First-principles data

trimethyl(pyrrolidino)silane adsorbed on bare TiN(100), coverage 0.86 per nm², intact by r²SCAN+rVV10 => shortest bond from adsorbate N to surface Ti 2.62 Å, largest change in Si-N bond length on adsorption 0.056 Å, largest change in C-N bond length on adsorption 0.040 Å
HfCp(NMe2)3 adsorbed on hydroxylated anatase TiO2(001), with 4.7 terminal OH per nm², coverage 0.78 × 10¹⁴ cm⁻², molecular state by r²SCAN+rVV10 (remark: the real surface's reconstruction is left out; at best metastable, as a reacted form is lower in r2SCAN+rVV10) => shortest bond from adsorbate N to surface Ti 2.23 Å, largest change in Hf-N bond length on adsorption 0.161 Å, largest change in Hf-C bond length on adsorption -0.071 Å, largest change in C-N bond length on adsorption 0.033 Å
SiMe2(NMe2)2 adsorbed on bare Ti(0001), coverage 0.84 × 10¹⁴ cm⁻², molecular state by rev-vdW-DF2 (remark: the program warned about an electronic state; at best metastable, as a reacted form is lower in r2SCAN+rVV10) => shortest bond from adsorbate N to surface Ti 2.30 Å
NF₃ on clean C54-TiSi₂(001), coverage 0.64 × 10¹⁴ cm⁻², molecular state by r²SCAN+rVV10 (remark: the thin slab distorts; the surface is metastable, as it has a lower form; at best metastable, as a reacted form is lower in r2SCAN+rVV10) => shortest bond from adsorbate N to surface Ti 2.37 Å, largest change in F-N bond length on adsorption 0.015 Å
SiCl2N(CH3)2 adsorbed on Si-terminated TiSi(210) (axes b < c < a) by rev-vdW-DF2 => shortest bond from adsorbate N to surface Ti 2.28 Å, shortest bond from adsorbate Si to surface Ti 2.51 Å, shortest bond from adsorbate Cl to surface Ti 2.60 Å, C-N bond length within the adsorbate 1.49 Å, N-Si bond length within the adsorbate 1.87 Å, longest Si-Cl bond length within the adsorbate 2.33 Å